Simulation summary

- hydroxylated monoclinic ZrO<sub>2</sub>(-111) surface (4.5 bridging OH/nm²), C atom (bonded to 3 H and C) of intact adsorbed EtCOOH, surface coverage 0.75 nm⁻²: PBEsol ΔSCF on r2SCAN+rVV10 geometries (remark: not checked against measurements; at best metastable, as a reacted form is lower; a bond of the surface opens) ΔBE C 1s (ref. C bonded to 3 H and C in gas-phase EtCOOH) -1.07 eV
- HfSi2 in Cmcm, free-standing 1.89 nm thick (110) film, 32 atomic layers, both faces Si-terminated and cut 0.38 Å above the next Si layer, 300 K, current along [001]: RPBE on rescaled r2SCAN geometries (remark: not checked against measurements) width-normalised ballistic conductance for a chemical potential shift of -0.2 eV 6.17 G₀/nm, width-normalised ballistic conductance for a chemical potential shift of -0.1 eV 6.63 G₀/nm, width-normalised ballistic conductance for a chemical potential shift of +0.1 eV 6.05 G₀/nm, width-normalised ballistic conductance for a chemical potential shift of +0.2 eV 6.42 G₀/nm
- cubic cadmium telluride, Os atom occupying a Cd lattice site, net spin moment: 2 μB for charge 0, 3 μB for charge -1: DD-r2SCAN + one-dimensional multiphonon theory with HSE06 coupling (remark: the spin is unsure; a lower electronic state was found; such values missed their lab check badly, and real capture can be far faster) direct non-radiative multiphonon capture cross-section for electrons at 300 K, defect initially in charge state 0 3.1e-16 cm²
- CNH adsorbed on Al/Cu-terminated θ-CuAl<sub>2</sub> (101) slab: optB88-vdW//rev-vdW-DF2 (remark: the same calculation in rev-vdW-DF2 missed its lab check) energy of formation from CH<sub>4</sub>(g), NH<sub>3</sub>(g) and H<sub>2</sub>(g) 2.05 eV
- perovskite-phase CaTiO<sub>3</sub> with Na occupying 4 of the Ca sites and Nb occupying 4 of the Ti sites in 8 formula units, one special quasirandom structure, stress-free, space group P1, pseudo-cubic axes ordered a ≤ b ≤ c: LDA (remark: the same calculation in r2SCAN+rVV10 missed its lab check; the perovskite cell's tilts and polarity may come from its cation order; the cell is polar, so this may be a frozen ferroelectric's response) wavenumber of the soft transverse optical phonon polarised along a 84 cm-1, polar soft-mode frequency ω<sub>SM</sub> along b 66 cm-1, polar soft-mode frequency ω<sub>SM</sub> along c 110 cm-1, relative weight of the soft mode in the phonon part of the permittivity (E ∥ a) 0.14, fractional soft-mode contribution to ε<sub>ion</sub> along b 0.21, ratio of the soft-mode dielectric strength to the ionic permittivity along c 0.31
- pristine Rh(111) surface, reaction Et* → CH2=CH2* + H* (ligand's decomposition on a metal; following C2H6 → Et* + H), surface cell area 0.99 nm²: r2SCAN+rVV10 (remark: r2SCAN+rVV10's magnetism here may be an artefact) ΔE<sub>ZPE</sub> of activation -0.14 eV, zero-point vibrational contribution to the energy of reaction -0.12 eV
- bare TiN(100), reaction B2H6 → H* + B2H5* (dissociative adsorption), 1.16 nm² cell: transition-state theory on RPBE//r2SCAN+rVV10 (remark: r2SCAN+rVV10 missed its lab check on barriers; a lower path may exist) base-10 logarithm of the per-site rate (s⁻¹, per free site) of barrier crossing from the gas at 1 Torr and 100 °C -21.2, base-10 logarithm of the per-site rate (s⁻¹, per free site) of barrier crossing from the gas at 1 Torr and 200 °C -16.3, base-10 logarithm of the per-site rate (s⁻¹, per free site) of barrier crossing from the gas at 1 Torr and 300 °C -13.1, base-10 logarithm of the per-site rate (s⁻¹, per free site) of barrier crossing from the gas at 1 Torr and 400 °C -10.7
- α-cristobalite SiO<sub>2</sub>(101) with a single-silanol density of 4.9 nm⁻², band of the torsion of OH bonded to Si (one mode per cell) at the reacting site before the step O-HfBr3* + H → O-HfBr2* + HBr (earlier: HfBr4 binds at O-H and loses Br as HBr), 1.6 nm² supercell: r2SCAN+rVV10 (remark: such values missed their lab check in r2SCAN+rVV10) harmonic normal-mode frequency 489 cm-1, harmonic frequency ω of the deuterated analog (D for H) 351 cm-1
- Si<sub>3</sub>N<sub>4</sub> with an overlayer of SiO<sub>2</sub>, O atom (bonded to 1 Si at 1.64 Å and 1 As at 1.83 Å with an angle of 110°; bonded to the added As; 0.9 Å into the amorphous Si3N4 from the interface) at a Si dangling bond (backed by two N and one O) with As in place of the Si (charge -1; spin moment 1 μB; 0.1 Å into the amorphous Si3N4 from the interface) in a stack: r2SCAN ΔSCF on HSE06 geometries (remark: atoms' shifts narrowly missed their lab check; one small model of the interface; the mean of any spin-split line) O 1s core-level shift (CLS) referenced to the same atom in the defect-free cell -1.57 eV
- a-Ga-Zn-O (cation ratio Ga:Zn = 1:5), Zn atom (bonded to 4 O; 3.00 Å from the defect) at an O vacancy (charge +2; the missing O was bonded to 4 Zn; nearest metals Zn at 2.1 Å, Zn at 2.4 Å, Zn at 2.5 Å, Zn at 2.5 Å and Zn at 3.0 Å): LAK on r2SCAN geometries (remark: such values missed their lab check; a learned potential made the glass) QCC C_Q for Zn-67 25.5 MHz
- oxygen vacancy near the HfO<sub>2</sub>/Si(001) interface, 6.5 Å into the amorphous HfO2 from interface 1, the upper (001) face of Si against HfO2, total charge 0, reaction: the O vacancy + H2 → 2 H on its cations: RPBE (remark: one path at one site in one model; the start was held apart, and is no minimum; the H2 is bound to the site; not checked against measurements) initial-state energy relative to the isolated neutral site and gas-phase H<sub>2</sub> 1.05 eV
- hydroxylated rutile SnO2(110), with 4.7 terminal OH and 4.7 bridging OH per nm², ordered monolayer of the aminosilane C14H16F17NSi (O-H* + R-SiMe2(NMe2) → O-SiMe2R* + HNMe2, R = 1H,1H,2H,2H-perfluorodecyl), coverage 3.11 molecules nm⁻², 2 per surface cell: BEEF-vdW on rev-vdW-DF2 geometries (remark: this kind of calculation missed its lab check; sensitive to the slab's thickness; such changes were mostly too negative) Φ<sub>coated</sub> − Φ<sub>uncoated</sub> (step in E<sub>vac</sub> at zero band bending) 0.94 eV
- wurtzite-structure AlN containing 8.33 at.% zinc and 8.33 at.% hafnium relative to total cations, (0001) thin film, -3% epitaxial strain, one Al<sub>40</sub>Zn<sub>4</sub>Hf<sub>4</sub>N<sub>48</sub> SQS supercell, lowest unconstrained path found for ferroelectric switching of 48 f.u.: r2SCAN+rVV10 volume per cation site (TS) 21.31 Å^3, axial ratio c/a of the saddle-point configuration 1.707, calculated E<sub>gap</sub> (at the transition state) 2.75 eV
- second transition state for Y–O bond cleavage by aqueous F⁻ in the Y<sub>2</sub>O<sub>3</sub> cluster model Y(OH)<sub>2</sub>(H<sub>2</sub>O)-OY(OH)<sub>2</sub>(H<sub>2</sub>O), 3 further explicit waters, etchant at 1 mol/L, a path on which the metal first binds the new group; at this point: Y-O breaks and H transfer: B3LYP-D4/C-PCM internuclear distance of the scissile Y–O bond to the leaving group 2.703 Å, imaginary-mode frequency ν<sub>i</sub> (magnitude) 738 cm-1
- gaseous CHClBr, name: bromochloromethyl radical: G0W0@ωB97X-D3(BJ)//ωB97X-D3(BJ) (remark: not checked against measurements) binding energy of occupied level 1, counted from the highest, with levels of like energy grouped 8.6 eV, binding energy of occupied level 2, counted from the highest, with levels of like energy grouped 11.3 eV, binding energy of occupied level 3, counted from the highest, with levels of like energy grouped 11.9 eV, binding energy of occupied level 4, counted from the highest, with levels of like energy grouped 12.1 eV, binding energy of occupied level 5, counted from the highest, with levels of like energy grouped 13.2 eV, binding energy of occupied level 6, counted from the highest, with levels of like energy grouped 14.3 eV
- a-Ga-Zn-O (cation ratio Ga:Zn = 2:1), metal atom (of those within 4 Å) whose 1s level changes most at an O vacancy (charge +2): LAK on r2SCAN geometries (remark: such values missed their lab check; a learned potential made the glass; some sites include a lasting rearrangement of the glass) magnitude of the ⁶⁷Zn quadrupole coupling constant C_Q, averaged over 12 sites where the metal is Zn 41.4 MHz, smallest absolute ⁶⁷Zn quadrupole coupling constant C_Q among 12 sites occupied by Zn 20.7 MHz, upper end of the range of ⁶⁷Zn C_Q magnitudes across 12 sites occupied by zinc 58.6 MHz, spread (1 s.d.) in the absolute value of the nuclear quadrupole coupling constant C_Q of ⁶⁷Zn among 12 sites where the atom is zinc 14.0 MHz, ⁶⁷Zn quadrupole coupling constant magnitude C_Q averaged over the 7 sites where the ⁶⁷Zn bonds to 3 O 52.1 MHz, ⁶⁷Zn quadrupole coupling constant magnitude C_Q averaged over the 4 sites where the ⁶⁷Zn bonds to 4 O 26.5 MHz